Task: estimate the HSE result for KO$_3$Tl$_5$ in #157.
Answer: assured Fermi surface complexity factor for electrons from HSE06 1.1, assured HSE06 electron DOS effective mass 0.25 m_e, smallest HSE06 direct gap between the first and second conduction bands near the band edge (up to 5 eV) 0.78 eV and heavier-carrier mean m* from HSE06 0.67 m_e